First-principles data

| crystal | functional | r(Si-H), leaving ligand, reactant geometry [Å] | total Mayer-Wiberg bond order to the leaving ligand | inverse compliance constant of the breaking bond [N/m] | QTAIM charge of the leaving ligand in the reactant [e] | electronic bond dissociation energy without fragment relaxation [kJ mol⁻¹] |
|---|---|---|---|---|---|---|
| the gas-phase reaction SiH2I2 → SiHI2 + H | PBE0-D3(BJ) | 1.477 | 0.91 | 291 | -0.64 | 360 |
| gas-phase reaction SiH2 → SiH + H | PBE0-D3(BJ) | 1.525 | 0.98 | 239 | -0.68 | 318 |
| the gas-phase reaction SiHMe(OEt)2 → SiMe(OEt)2 + H | PBE0-D3(BJ) | 1.483 | 0.88 | 283 | -0.69 | 401 |
| the gas-phase reaction SiH3 → SiH2 + H | PBE0-D3(BJ) | 1.485 | 0.98 | 282 | -0.67 | 339 |
| the gas-phase reaction SiH2Et2 → SiHEt2 + H | PBE0-D3(BJ) | 1.492 | 0.94 | 273 | -0.69 | 388 |
| the gas-phase reaction SiH2(NMe2)2 → SiH(NMe2)2 + H | PBE0-D3(BJ) | 1.493 | 0.88 | 268 | -0.69 | 385 |
| gas-phase reaction SiH3Cl → SiH2Cl + H | PBE0-D3(BJ) | 1.480 | 0.94 | 290 | -0.66 | 382 |